Simulation summary

compound  space group  case  method  remark  result
Hf adatom defect on a suspended 1T-SnS2 monolayer  -  -  dielectric-dependent range-separated hybrid r²SCAN  the adatom has sunk in, nearly as a split interstitial; such values missed their lab check  transition level above valence band (+2/+1) 1.90 eV; transition level below conduction band (+2/+1) 1.68 eV; transition level relative to the vacuum level (+2/+1) -6.12 eV
2H-MoS2  No. 194  F(S)-H(i) complex, 2H, expt. lattice constants, q = -1, Cs defect symmetry  HSE06  -  mean distance from H to 2 Mo neighbours (for the defect's H) 1.846 Å; bond length F-H (at the defect) 1.883 Å
sinoite (N2OSi2)  -  F(O)-F(O) complex, ground-state structure at each charge state q  HSE06  the pair may not be bound; not checked against measurements  change in formation energy at a hydrostatic volume change of -1.5% (charge -2, Fermi level at the valence band top) -96 meV; change in formation energy at a hydrostatic volume change of +1.5% (charge -2, Fermi level at the valence band top) 124 meV; change in formation energy at -2% biaxial strain in the (001) plane (charge -2, Fermi level at the valence band top) -404 meV; change in formation energy at +2% biaxial strain in the (001) plane (charge -2, Fermi level at the valence band top) 500 meV; change in formation energy at -1% strain under uniaxial stress along [100] (charge -2, Fermi level at the valence band top) -164 meV; change in formation energy at +1% strain under uniaxial stress along [100] (charge -2, Fermi level at the valence band top) 148 meV
W on Te's site in free-standing monolayer 2H-MoTe2  -  -  HSE06  such sites, shapes and spins missed their lab check  distance from the W atom to its nearest neighbour, Mo (charge -2) 2.44 Å; Bader charge of the W atom (charge -2) 0.30 e